Calculated properties

Within GGA-PBE, the (110) surface of chalcopyrite AgInSe2 in I-42d (4.4 Å film) is found to have an ionisation energy of 5.85 eV. Within PW91, a (110)-oriented film of indium phosphide (~8 Å thick, outermost P replaced by As) is found to have an ionisation energy of 4.94 eV. Within PW91, the (100) surface of β-Ga2O3 in C2/m (12.1 Å film) is found to have an ionisation energy of 7.07 eV. Within DFT-LDA, PbSnSTe(11-20) in #160 (film 8.6 angstroms in thickness) is found to have an ionisation energy of 4.76 eV. Within GGA-PBE, SnSiGe₂(11-20) in #160 (4.2 Å layer with hydrogen surface passivation) is found to have an ionisation energy of 5.01 eV. SrMgSe₂(110) in #123 (film 8.9 angstroms in thickness) was studied in r²SCAN, where its ionisation energy equals 4.70 eV. The (11-20) surface of R8 Si in R-3 (16.5 Å film, hydrogen-capped) was studied in HSE, where its ionisation energy equals 4.68 eV. Within HSEsol, hafnium titanate(100) in #31 (film 3.9 angstroms in thickness) is found to have an ionisation energy of 8.74 eV. Within r2SCAN+rVV10, a 2D slab of GeBiSbTe₄ in #160 (thickness 1 layer) (remark: doubtful) is found to have an ionisation energy of 5.37 eV. Within optB88-vdW, barium zinc oxysulfide(100) in #63 (film 3.9 angstroms in thickness) is found to have an ionisation energy of 4.55 eV. Experiment gives AlN (P63mc) an ionisation energy of 9.5 eV (air-exposed epitaxial film, unchanged after sputter and anneal, synchrotron ARUPS). cubic aluminum nitride(110) in #216 (film 18.5 angstroms in thickness) was studied in PBE+D3(BJ), where its ionisation energy equals 5.55 eV. Within HSE06@PBE, AlGaP₂(11-20) in #156 (film 3.9 angstroms in thickness) is found to have an ionisation energy of 6.37 eV. Within GGA-PBEsol, SrSnMoO₆(11-20) in #149 (film 5.3 angstroms in thickness) is found to have an ionisation energy of 7.15 eV. A 2D slab of CdI2-type germanium diiodide in #164 (thickness 1 layer) was studied in PBE0@PBE, where its ionisation energy equals 6.65 eV. Within GGA-PBEsol, a (100) film of Ga2Al3As5 (about 8 Å thick ({110} on the underlying cubic axes)) is found to have an ionisation energy of 5.24 eV. The (110) surface of zinc-blende BP in F-43m (19.2 Å film) was studied in GGA-PBEsol, where its ionisation energy equals 5.47 eV.